Simulation summary

## melt-quenched amorphous InGaZnO4 (quench rate 3 K/ps), In atom (bonded to 6 O at 2.10 to 2.29 Å), sample 8, generated by quenching, no defect introduced
r2SCAN with semicore states results
remark: such values missed their lab check, which had only other elements; a learned potential made the glass
¹¹⁵In C_Q: -281 MHz